DFT results

Calculations on the ligand transfer F* + AlCl(CH3)2 → Cl* + AlF(CH3)2, which hands Cl to a top La atom (originally bonded to 9 F; already with 1 Cl in place of as many F) on LaF₃(0001) facet (1.33 nm² cell) with r2SCAN+rVV10 (remark: not checked against measurements; other bonds change too; the ligand ends on another atom) yield a reaction energy (from the separated reactants to the separated products) of -0.35 eV. With RPBE, we obtain for a 6-atom Zn cluster on θ-TaN(0001) terminated by one monolayer of NH in the next N positions (lowest form found, unreacted with the surface) (remark: the same calculation in r2SCAN+rVV10 missed its lab check; includes a change of depth between the clusters; an idealized termination) an energy to split into adsorbed clusters of 3 and 3 atoms of 0.19 eV. Calculations on the Cl-Ca pair (Cl_O–Ca_Ga) in beta-gallium(III) oxide (C2/m) (in its lowest form at each charge) with HSEsol (remark: the supercell may bias an open shell's anisotropy; not checked against measurements) yield a slope of the formation energy with tensile biaxial strain in the (001) plane (charge +1, Fermi level at the valence band top) of -310 meV/% and a slope of the formation energy with tensile strain under uniaxial stress along [100] (charge +1, Fermi level at the valence band top) of -60 meV/%. With optB88-vdW on rev-vdW-DF2 geometries, we obtain for an ordered monolayer of the thiol C6H6S (R-SH → RS* + ½ H2, R = phenyl) on clean rhodium (111) surface (remark: not checked against measurements; a small difference, which magnifies errors; at one density or more, a ring has leant over, and binds through its carbons) a reaction energy per added molecule (on going from 3.22 to 4.02 per nm², negative if favourable) of -1.6 eV and a reaction energy per added molecule (on going from 4.02 to 4.60 per nm², negative if favourable) of -1.8 eV. Calculations on Si on Hf's site next to W on Hf's site in HfZrO4 (Pc) (polar orthorhombic phase, Hf and Zr in alternate (001) planes, charge +1, spin 1/2, about C1 symmetry, nucleus: Zr with 7 O at 2.05 to 2.26 Å, 3.38 Å from the atom with the most spin) with DD-PBE0 on HSE06 geometries (remark: hardly checked against measurements for such a metal; the isotropic part lacks core polarization) yield an axial ⁹¹Zr hyperfine coupling b (A∥ = a + 2b) of 0.73 MHz. Calculations on the reaction Cl* + H* → HCl(g) (recombinative desorption) at two bonded surface atoms (In-Cl and P-H) on otherwise clean InP(111)A (2×2) (1.80 nm² cell) with r2SCAN+rVV10 (remark: not checked against measurements) yield a reaction energy (to the separated products) of 1.46 eV, a reaction energy (to the adsorbed products, before desorption) of 1.09 eV and a desorption energy of the gaseous product of 0.37 eV. Calculations on the protolytic elimination of CH₄ from Al(CH₃)₃ + CH₃CH₂OH to form Al(CH₃CH₂O)(CH₃)₂ in the gas phase with transition-state theory with Eckart tunneling on PW6B95-D3(BJ)//ωB97X-D3(BJ) (remark: the same calculation in ωB97M-V missed its lab check on rates; overstated, as the saddle lies below the reactants) yield a log10 of the rate constant in cm³ molecule⁻¹ s⁻¹ (100 °C, high-pressure limit) of -12.2, a log10 of the rate constant in cm³ molecule⁻¹ s⁻¹ (200 °C, high-pressure limit) of -12.7, a log10 of the rate constant in cm³ molecule⁻¹ s⁻¹ (300 °C, high-pressure limit) of -13.0 and a log10 of the rate constant in cm³ molecule⁻¹ s⁻¹ (400 °C, high-pressure limit) of -13.1. Calculations on Au adatom at a close-packed Al(100) step with PBEsol (remark: the same calculation in r2SCAN+rVV10 missed its lab check on barriers) yield a hopping barrier on the upper terrace of 0.884 eV, a hopping barrier along the step's foot of 0.548 eV, a barrier for descending the step by a hop, from its upper edge of 0.918 eV, a Ehrlich-Schwoebel barrier by a hop (descent saddle less terrace saddle) of 0.061 eV, a barrier for descending the step by exchange, from its upper edge of 0.514 eV and a Ehrlich-Schwoebel barrier by exchange (descent saddle less terrace saddle) of -0.343 eV. Calculations on a Cr substitutional on Si (Cr_Si) in sinoite (disilicon dinitride oxide) (charge +1, spin 1/2, about C1 symmetry, nucleus: Cr with 1 O at 1.70 Å and 3 N at 1.75 to 1.77 Å, part of the defect and with the most spin) with DD-PBE0 on HSE06 geometries (remark: not checked against measurements) yield a quadrupole coupling eQVzz/h of ⁵³Cr of -20.8 MHz. Calculations on a Zn atom (bonded to 4 O at 1.98 to 2.12 Å) in amorphous In-Zn oxide (In:Zn = 2:1) (defect-free, quenched sample 6) with r2SCAN with semicore states (remark: such values missed their lab check; a learned potential made the glass) yield a quadrupole coupling C_Q of ⁶⁷Zn of -18.7 MHz. Calculations on polar orthorhombic (Pca21) HfO₂ with Ba on 3.12% of the cation sites and Mo on 3.12% of the cation sites (stress-free, one quasi-random Hf30BaMoO64 cell, single domain, axis 1 the long one and 3 along the polarization as counted from fluorite) with r2SCAN+rVV10 (remark: not checked against measurements; uncertain, as one strain is very soft; functionals disagree widely) yield a piezoelectric constant d33 of -2.6 pm/V. Calculations on an Au substitutional on Ga (Au_Ga) in zinc-blende gallium(III) phosphide (charge -1, spin 1/2, about Cs symmetry, nucleus: P with 4 Ga at 2.35 to 2.37 Å, 3.84 Å from the atom with the most spin) with DD-PBE0 on HSE06 geometries (remark: the isotropic part lacks core polarization) yield an isotropic ³¹P hyperfine coupling a of 18.4 MHz and an axial ³¹P hyperfine coupling b (A∥ = a + 2b) of 7.26 MHz. Calculations on W interstitial in a-LaAlO₃ (charge +6, Fermi level at mid-gap, mean over cells' lowest sites) with r2SCAN (remark: not checked against measurements; a learned potential made the glass) yield a solution energy (against bulk W) of 2.11 eV and a solution energy (against a free W atom) of -5.82 eV. With r2SCAN, we obtain for monoclinic (P21/c) ZrO2 with Se on 6.25% of the anion sites (stress-free, Zr32O60Se4 cell) (remark: not checked against measurements) an energy relative to the polar Pca21 phase of -57.6 meV per formula unit. Calculations on a surface Hf atom (bonded to 6 O; 0.9 Å below the adsorbate-free surface's top heavy atom) beside intact adsorbed SiF4 on bare m-HfO₂(001) surface (coverage 0.95 per nm²) with PBEsol ΔSCF on r2SCAN+rVV10 geometries (remark: its lab check passed, but had no case like this; the surface is metastable, as it has a lower form; its calibration, in a metal, may not carry over; at best metastable, as a reacted form is lower; a bond of the surface opens; less sure for a transition metal in a compound) yield a core-level Hf 4f7/2 binding energy (from the vacuum level of the adsorbate-free surface, calibrated to one measured line) of 21.90 eV. Calculations on the gas-phase dissociative electron attachment e⁻ + SbCl3(SMe2) → SbCl2(SMe2) + Cl⁻ with r2SCAN-D4//ωB97X-D3(BJ) (remark: not checked against measurements) yield a thermochemical threshold energy at 0 K of -0.12 eV. With PBEsol, we obtain for a single W adatom on Cu(111) with Si in a quarter of its top layer (remark: the same calculation in r2SCAN+rVV10 missed its lab check on metal adatoms; functionals disagree on its spin; the added element's arrangement is assumed) an adsorption energy from the free atom (negative if bound) of -4.314 eV. Calculations on the vacancy-Al pair (V_Zn–Al_Ga) in InGaZnO₄ (IGZO) (P2/m) (with its cations ordered, net spin 1 μB at charge +1 and 0 μB at charge 0) with HISS (remark: one charge is never the lowest (negative U); such barriers missed their lab check, and real ones can be far lower) yield a classical capture barrier from the configuration-coordinate curves (electron capture at charge +1) of 0.03 eV, a Marcus capture barrier (electron capture at charge +1) of 0.05 eV and a Marcus capture barrier (hole capture at charge 0) of 0.01 eV. Calculations on the reaction of MoO₂I₂ with SiH₂Cl₂ to form MoO₂(SiHCl₂)I and HI in the gas phase with PBE0-D3(BJ)//ωB97X-D3(BJ) (remark: not checked against measurements; a species has a lower, rearranged form) yield a reaction enthalpy at 298 K of 113.3 kJ/mol. With r2SCAN, we obtain for a Br substitutional on N (Br_N) in ordered Sc₀.₁₂₅Al₀.₈₇₅N (Cm) (an ordered alloy, on the 2a site with 4 Al neighbours at a mean 1.94 Å) a Bader charge of the Br atom (defect charge +2) of -0.95 e. Calculations on the etch step *Ta + *OH + HF(g) + NH3(g) → *Ta-F + H2O(g) + NH3(g) (HF turning OH into H2O, with NH3 as the proton's relay) on amorphous Ta₂O₅ surface bearing 4.7 OH per square nanometer (at a site with one Ta that starts bonded to O at 1.88, O at 1.89, O at 1.90, O at 1.91 and O at 2.05 Å, 1.27 nm² cell) with r2SCAN+rVV10 (remark: not checked against measurements; a higher saddle may lie on the way; one patch of a glass that a learned potential made; the saddle covers only a later part of the step; the saddle covers only part of the step; the surface is metastable, as it has a lower form) yield a reverse barrier (from the adsorbed products) of 0.05 eV. With HSE06, we obtain for an O vacancy with 2 of its neighboring O swapped for 2 N, near the a-HfO₂/a-In₂O₃ interface (1.3 Å into the amorphous In2O3 from interface 1) (remark: one site in one model; one charge is only metastable; the defect moves or rebonds away from this site; a nearby site is lower; a lower state of another sort isn't counted; an unsure charge correction; this method missed its lab check) a transition level above valence band of amorphous In2O3 (+5/+4) of 3.85 eV. Calculations on Br trapped at a vacancy of Al in RuAl (Pm-3m) (Br next to 8 Ru and 6 Al, including the vacancy's formation, Br taken from HBr with release of H2, removed Al referred to the pure element) with PBEsol on rescaled r2SCAN geometries (remark: not checked against measurements) yield a solution energy (without zero-point energy) of 4.18 eV and a solution energy (with zero-point energy from r2SCAN) of 4.18 eV. With TASK, we obtain for C substituting for O near the a-Al₂O₃/a-InGaZnO₄ interface (1.2 Å into the amorphous InGaZnO4 from interface 1) (remark: one site in one model; one charge is only metastable; the glass itself may hold the carrier; a nearby site is lower; a lower state of another sort isn't counted; includes a wider rearrangement of the stack; an unsure charge correction; the same calculation in HSE06 missed its lab check) a transition level above valence band of amorphous InGaZnO4 (+5/+4) of -0.44 eV.